tetragonal BaMgAg (space group P4/nmm), (100) surface, 7.0-Å-thick slab
functional: HSE12s
computed band gap: 0.00 eV

orthorhombic SrCo2Ga3 (space group Cmcm), neutral point defect V_{Sr}, 24-atom simulation cell
functional: r2SCAN+rVV10
density of states N(E) averaged over approximately E_F ± 0.4 eV: 0.667 states/eV per atom